Calculated properties

Q: What does r2SCAN give for HfRuGe (Pnma) (+1% biaxial (100) strain at constant perpendicular cell length)?
A: The mean NN distance is 2.611 Å, the distance from ruthenium to the closest atom in its first coordination shell is 2.492 Å and the longest Ru–neighbour distance in the first coordination sphere is 2.553 Å.

Task: estimate the LDA result for CrCo4Ga3 (P4/mmm).
Answer: DOS near EF (about ±0.2 eV) 0.735 states/eV per atom, near-EF spin polarization 55.35 %, G_Hill 75.59 GPa, aggregate Young's modulus Y (VRH) 204.2 GPa, elastic stiffness c11 276.2 GPa and elastic stiffness c12 194.5 GPa

Task: estimate the r2SCAN result for ZrPdAuIn (F-43m) (-2% biaxial strain in the (111) plane).
Answer: computed band gap Eg 0.00 eV

Task: estimate the PET-OMat-S (machine-learned potential) result for PtPd2Cu9 (P4/mmm).
Answer: G_Hill 57.56 GPa, aggregate Young's modulus Y (VRH) 154.2 GPa, elastic stiffness c11 202.5 GPa, elastic stiffness c12 138.9 GPa, elastic stiffness c13 139.4 GPa and elastic stiffness c33 201.6 GPa

Task: estimate the GFN1-xTB (tight binding) result for ordered Si0.4Ge0.6 (R3m) (pressure: 1.5 GPa).
Answer: average volume per atom 22.9 Å³ per atom

Q: What does GAM give for Ga2STe2 (R-3m) (in the unit cell of Sb2STe2)?
A: The DOS near EF (about ±0.2 eV) is 0.444 states/eV per atom.

Task: estimate the HISS result for C20H14P2O2 (P-1).
Answer: computed direct gap Eg,dir 2.185 eV

Task: estimate the r2SCAN+rVV10 result for CS2 (P4_2/mnm) (biaxially strained by +1.5% in the (001) plane) (remark: doubtful).
Answer: average electron effective mass 1.45 m0

Task: estimate the HSE06 result for MgAg2TeSe4 (Imma) (Imma chemical order, 62% hetero-pairs).
Answer: computed band gap Eg 0.00 eV

Q: What does GFN1-xTB (tight binding) give for ordered Si0.5Sn0.5 (P-3m1)?
A: The average volume per atom is 27.4 Å³ per atom.

Q: What does PBEsol give for Sr4CuAg3Zn2 (Cm) (+1% biaxial strain in the (001) plane)?
A: The DOS near EF (about ±0.2 eV) is 0.513 states/eV per atom, the total energy per atom referenced to zero strain is 1.149 meV/atom and the mean in-plane stress (negative in compression) is 0.693 GPa.

Task: estimate the MS-B86bl result for K2CaI4 (I4/mmm).
Answer: direction-averaged hole mass mh (harmonic mean) 1.749 m0